a mean-field microkinetic model on rev-vdW-DF2 (worse than guessing on published processes) run on thermal ALD of Ir on Ir(111) using IrCl(CO)₃ and O₂, doses: 10 Pa for 2 s then 100 Pa for 10 s, with 5 s purges (remark: this model missed its lab check; the model has no sink for the precursor's carbon, so any that stays limits growth; no sign that the precursor is stable; the film may be impure; by-products leave only because the model's crowding weakens their binding; near this end, may be a numerical spike; near this end, a gap in growth may be false, as a full layer can jam in the model) finished: top of the ALD temperature window over a 50 to 400 °C sweep = 225 °C
a mean-field microkinetic model on rev-vdW-DF2 (worse than guessing on published processes) run on thermal ALD of Rh on Rh(111) from Rh(Me-amd)(CO)2, then O3, then H2, doses: 10 Pa for 2 s then 100 Pa for 10 s then 100 Pa for 10 s, with 5 s purges, Me-amd: N,N'-dimethylacetamidinate (remark: this model missed its lab check; depends on steps whose barriers are unknown; the model has no sink for the precursor's carbon, so any that stays limits growth; no sign that the precursor is stable; rests on which adsorbates are assumed to crowd each other; the precursor may go on decomposing, so the real window may end far lower; the film may be impure; the window has gaps) finished: top of the ALD temperature window over a 50 to 400 °C sweep = 275 °C
a mean-field microkinetic model on RPBE//rev-vdW-DF2 (worse than guessing on published processes) run on thermally activated ALD of ruthenium on Ru(0001) using Ru(C5H5)(CO)2(CH3)/O₂/CH₃OH cycles, doses: 10 Pa for 2 s then 100 Pa for 10 s then 100 Pa for 10 s, with 5 s purges (remark: this model missed its lab check; the model has no sink for the precursor's carbon, so any that stays limits growth; no sign that the precursor is stable; near this end, etching may be this functional's error) finished: top of the ALD temperature window over a 50 to 400 °C sweep = 325 °C
a mean-field microkinetic model on rev-vdW-DF2 (worse than guessing on published processes) run on thermal ALD of Mo on Mo(110) from Mo(CH2CHCHCH2)3, then O3, then H2, doses: 10 Pa for 2 s then 100 Pa for 10 s then 100 Pa for 10 s, with 5 s purges (remark: this model missed its lab check; depends on steps whose barriers are unknown; the precursor already loosens a ligand as it lands; the model has no sink for the precursor's carbon, so any that stays limits growth; no sign that the precursor is stable; saturation is unsure, as dense layers rebuild the surface; rests on which adsorbates are assumed to crowd each other; the precursor may go on decomposing, so the real window may end far lower; the film may be impure) finished: top of the ALD temperature window over a 50 to 400 °C sweep = 400 °C